Calculated properties

formula & symmetry & functional & remark & total DOS at the Fermi energy calculated with SOC [per eV per atom] \\
\hline
Pr$_6$Fe$_{13}$Tl & I4/mcm, #140 & DFT-r2SCAN & 4f levels left out & 0.81 \\